With DFT (r2SCAN), we obtain for the recoil ejection of SiHCl from the surface of Si0.5Ge0.5(100)-(2×1), with one H on each dimer atom, then modified (added HCl: 3.3 per nm²) (kick along the outward normal to the group SiHCl as a whole, which has 2 Si-Ge bonds to the surface and whose Si lies 3.49 Å below the highest atom, 1.22 nm² cell at 0 K) (remark: Bader's method divides the host's own bonds unreliably) a QTAIM charge of the kicked Si atom prior to the kick of 1.53 e and an average QTAIM charge of the Ge atoms directly bonded to it before the impulse of -0.24 e.